Computed values

crystal; symmetry; case; method; remark; result
Zr4InC2S; P-6m2; neutral S-on-C antisite, 32-atom cell; r²SCAN; -; DOS near EF (about ±0.4 eV) 0.273 states/eV per atom
CdSb6S8I4; P-1; neutral antimony monovacancy (V_Sb) (site 3 of 3), supercell of 38 atoms; HSE06; doubtful: this method may have relaxed the cell to another structure than the given one; "computed max. energy gap near EF 1.143 eV; computed highest occupied to lowest unoccupied eigenvalue gap 0.000 eV"